gas-phase reaction RhCp(CO)(py) → RhCp(py) + CO, py: pyridine by a collision-limit estimate on r2SCAN-D4//PBE0-D3(BJ) (remark: not checked against measurements) → log10 of an upper bound on the high-pressure rate constant in s⁻¹ (200 °C) -1.0, log10 of an upper bound on the high-pressure rate constant in s⁻¹ (300 °C) 2.2, log10 of an upper bound on the high-pressure rate constant in s⁻¹ (400 °C) 4.4
gas-phase reaction NiCl2(NHMe2) → NiCl2 + HNMe2 by a collision-limit estimate on r2SCAN-D4//PBE0-D3(BJ) (remark: not checked against measurements) → log10 of an upper bound on the high-pressure rate constant in s⁻¹ (200 °C) 2.0, log10 of an upper bound on the high-pressure rate constant in s⁻¹ (300 °C) 4.7, log10 of an upper bound on the high-pressure rate constant in s⁻¹ (400 °C) 6.5
gas-phase reaction MnCp(vtms)(CO)2 → MnCp(CO)2 + SiMe3(vinyl), vtms: vinyltrimethylsilane by a collision-limit estimate on ωB97M-V//PBE0-D3(BJ) (remark: not checked against measurements; unsure, as CCSD(T) disagrees; a ground state's spin is unsure) → log10 of an upper bound on the high-pressure rate constant in s⁻¹ (200 °C) 8.4, log10 of an upper bound on the high-pressure rate constant in s⁻¹ (300 °C) 10.6, log10 of an upper bound on the high-pressure rate constant in s⁻¹ (400 °C) 12.2
gas-phase reaction Al(OAc)3 → Al(OAc)2 + OAc by a collision-limit estimate on r2SCAN-D4//PBE0-D3(BJ) (remark: not checked against measurements) → log10 of an upper bound on the high-pressure rate constant in s⁻¹ (200 °C) -39.6, log10 of an upper bound on the high-pressure rate constant in s⁻¹ (300 °C) -29.1, log10 of an upper bound on the high-pressure rate constant in s⁻¹ (400 °C) -21.8
the gas-phase reaction Ti(NMe2)3(Me-amd) → Ti(NMe2)3 + Me-amd, Me-amd: N,N'-dimethylacetamidinato by a collision-limit estimate on ωB97M(2)//PBE0-D3(BJ) (remark: not checked against measurements) → log10 of an upper bound on the high-pressure rate constant in s⁻¹ (200 °C) -23.4, log10 of an upper bound on the high-pressure rate constant in s⁻¹ (300 °C) -15.8, log10 of an upper bound on the high-pressure rate constant in s⁻¹ (400 °C) -10.4
gas-phase reaction MgCp(hmds) → MgCp + hmds, hmds: bis(trimethylsilyl)amido by a collision-limit estimate on r2SCAN-D4//PBE0-D3(BJ) (remark: not checked against measurements) → log10 of an upper bound on the high-pressure rate constant in s⁻¹ (200 °C) -21.9, log10 of an upper bound on the high-pressure rate constant in s⁻¹ (300 °C) -14.6, log10 of an upper bound on the high-pressure rate constant in s⁻¹ (400 °C) -9.6
gas-phase reaction AsCl3 → AsCl2 + Cl by a collision-limit estimate on ωB97M-V//PBE0-D3(BJ) (remark: not checked against measurements) → log10 of an upper bound on the high-pressure rate constant in s⁻¹ (200 °C) -16.7, log10 of an upper bound on the high-pressure rate constant in s⁻¹ (300 °C) -10.8, log10 of an upper bound on the high-pressure rate constant in s⁻¹ (400 °C) -6.7
gas-phase reaction Ga(CF3)Cl2 → Ga(CF3)Cl + Cl by a collision-limit estimate on PBE0-D3(BJ) (remark: not checked against measurements) → log10 of an upper bound on the high-pressure rate constant in s⁻¹ (200 °C) -27.9, log10 of an upper bound on the high-pressure rate constant in s⁻¹ (300 °C) -20.1, log10 of an upper bound on the high-pressure rate constant in s⁻¹ (400 °C) -14.6
gas-phase reaction Ru(C6H6)(chd) → Ru(C6H6) + chd, chd: 1,3-cyclohexadiene by a collision-limit estimate on CCSD(T)//PBE0-D3(BJ) (remark: not checked against measurements) → log10 of an upper bound on the high-pressure rate constant in s⁻¹ (200 °C) -21.1, log10 of an upper bound on the high-pressure rate constant in s⁻¹ (300 °C) -13.9, log10 of an upper bound on the high-pressure rate constant in s⁻¹ (400 °C) -8.9
gas-phase reaction Ir(iPr-amd)(C2H4)2 → Ir(C2H4)2 + iPr-amd, iPr-amd: N,N'-diisopropylacetamidinato by a collision-limit estimate on CCSD(T)//PBE0-D3(BJ) (remark: not checked against measurements) → log10 of an upper bound on the high-pressure rate constant in s⁻¹ (200 °C) -17.8, log10 of an upper bound on the high-pressure rate constant in s⁻¹ (300 °C) -11.0, log10 of an upper bound on the high-pressure rate constant in s⁻¹ (400 °C) -6.3
gas-phase reaction MoI → Mo + I by a collision-limit estimate on CCSD(T)//PBE0-D3(BJ) (remark: not checked against measurements) → log10 of an upper bound on the high-pressure rate constant in s⁻¹ (200 °C) -13.4, log10 of an upper bound on the high-pressure rate constant in s⁻¹ (300 °C) -8.6, log10 of an upper bound on the high-pressure rate constant in s⁻¹ (400 °C) -5.3
gas-phase reaction ZnH(vinyl) → ZnH + vinyl by a collision-limit estimate on PBE0-D3(BJ) (remark: not checked against measurements) → log10 of an upper bound on the high-pressure rate constant in s⁻¹ (200 °C) -17.9, log10 of an upper bound on the high-pressure rate constant in s⁻¹ (300 °C) -11.7, log10 of an upper bound on the high-pressure rate constant in s⁻¹ (400 °C) -7.3
gas-phase reaction BCl2(OH) → BCl2 + OH by a collision-limit estimate on PBE0-D3(BJ) (remark: not checked against measurements) → log10 of an upper bound on the high-pressure rate constant in s⁻¹ (200 °C) -47.8, log10 of an upper bound on the high-pressure rate constant in s⁻¹ (300 °C) -36.3, log10 of an upper bound on the high-pressure rate constant in s⁻¹ (400 °C) -28.2
the gas-phase reaction Fe(triaz)2 → Fe(triaz) + triaz, triaz: 1,3-diisopropyltriazenido by a collision-limit estimate on r2SCAN-D4//PBE0-D3(BJ) (remark: not checked against measurements; a ground state's spin is unsure) → log10 of an upper bound on the high-pressure rate constant in s⁻¹ (200 °C) -22.5, log10 of an upper bound on the high-pressure rate constant in s⁻¹ (300 °C) -15.0, log10 of an upper bound on the high-pressure rate constant in s⁻¹ (400 °C) -9.8
gas-phase reaction AlCl3(SMe2) → AlCl3 + Me2S by a collision-limit estimate on PBE0-D3(BJ) (remark: not checked against measurements) → log10 of an upper bound on the high-pressure rate constant in s⁻¹ (200 °C) 3.7, log10 of an upper bound on the high-pressure rate constant in s⁻¹ (300 °C) 6.2, log10 of an upper bound on the high-pressure rate constant in s⁻¹ (400 °C) 8.0
gas-phase reaction AlMe2(dmae) → AlMe2 + dmae, dmae: 2-dimethylaminoethoxo by a collision-limit estimate on ωB97M(2)//PBE0-D3(BJ) (remark: not checked against measurements) → log10 of an upper bound on the high-pressure rate constant in s⁻¹ (200 °C) -43.2, log10 of an upper bound on the high-pressure rate constant in s⁻¹ (300 °C) -32.1, log10 of an upper bound on the high-pressure rate constant in s⁻¹ (400 °C) -24.3
gas-phase reaction NH2I → NHI + H by a collision-limit estimate on ωB97M(2)//PBE0-D3(BJ) (remark: not checked against measurements) → log10 of an upper bound on the high-pressure rate constant in s⁻¹ (200 °C) -27.4, log10 of an upper bound on the high-pressure rate constant in s⁻¹ (300 °C) -19.7, log10 of an upper bound on the high-pressure rate constant in s⁻¹ (400 °C) -14.2
gas-phase reaction BH2(CF3) → BH2 + CF3 by a collision-limit estimate on r2SCAN-D4//PBE0-D3(BJ) (remark: not checked against measurements) → log10 of an upper bound on the high-pressure rate constant in s⁻¹ (200 °C) -26.0, log10 of an upper bound on the high-pressure rate constant in s⁻¹ (300 °C) -18.4, log10 of an upper bound on the high-pressure rate constant in s⁻¹ (400 °C) -13.0
gas-phase reaction ReCl(CO)5 → Re(CO)5 + Cl by a collision-limit estimate on PBE0-D3(BJ) (remark: not checked against measurements) → log10 of an upper bound on the high-pressure rate constant in s⁻¹ (200 °C) -20.8, log10 of an upper bound on the high-pressure rate constant in s⁻¹ (300 °C) -14.2, log10 of an upper bound on the high-pressure rate constant in s⁻¹ (400 °C) -9.6
gas-phase reaction VO(NMe2)3 → VO(NMe2)2 + NMe2 by a collision-limit estimate on r2SCAN-D4//PBE0-D3(BJ) (remark: not checked against measurements) → log10 of an upper bound on the high-pressure rate constant in s⁻¹ (200 °C) -11.2, log10 of an upper bound on the high-pressure rate constant in s⁻¹ (300 °C) -5.7, log10 of an upper bound on the high-pressure rate constant in s⁻¹ (400 °C) -1.9
the gas-phase reaction SiF3(hmds) → SiF3 + hmds, hmds: bis(trimethylsilyl)amido by a collision-limit estimate on CCSD(T)//PBE0-D3(BJ) (remark: not checked against measurements) → log10 of an upper bound on the high-pressure rate constant in s⁻¹ (200 °C) -37.2, log10 of an upper bound on the high-pressure rate constant in s⁻¹ (300 °C) -27.1, log10 of an upper bound on the high-pressure rate constant in s⁻¹ (400 °C) -20.0
gas-phase reaction SeCl(SH) → SeCl + SH by a collision-limit estimate on ωB97M(2)//PBE0-D3(BJ) (remark: not checked against measurements) → log10 of an upper bound on the high-pressure rate constant in s⁻¹ (200 °C) -9.6, log10 of an upper bound on the high-pressure rate constant in s⁻¹ (300 °C) -5.0, log10 of an upper bound on the high-pressure rate constant in s⁻¹ (400 °C) -1.8
the gas-phase reaction NiCp2 → NiCp + Cp by a collision-limit estimate on CCSD(T)//PBE0-D3(BJ) (remark: not checked against measurements) → log10 of an upper bound on the high-pressure rate constant in s⁻¹ (200 °C) -20.6, log10 of an upper bound on the high-pressure rate constant in s⁻¹ (300 °C) -13.5, log10 of an upper bound on the high-pressure rate constant in s⁻¹ (400 °C) -8.5
gas-phase reaction Si3H8 → SiH2(SiH3) + SiH3 by a collision-limit estimate on PBE0-D3(BJ) (remark: not checked against measurements) → log10 of an upper bound on the high-pressure rate constant in s⁻¹ (200 °C) -15.0, log10 of an upper bound on the high-pressure rate constant in s⁻¹ (300 °C) -9.1, log10 of an upper bound on the high-pressure rate constant in s⁻¹ (400 °C) -5.0